Simulation summary

With r²SCAN, we obtain for tetragonal La10Ag8ZnAu (I4/mmm, tetragonal) a near-Fermi-level density of states (DOS, window half-width ≈ 0.4 eV) of 0.968 states/eV per atom.
With PBEsol, we obtain for hexagonal lithium hydride (P6_3/mmc, hexagonal) (remark: doubtful) a mean nearest-neighbor separation of 1.882 Å, a unit-cell parameter a of 3.260 Å, a cell parameter along the c axis of 4.071 Å and a ⟨dNN⟩ (Li site, 4-fold coordination) of 1.920 Å.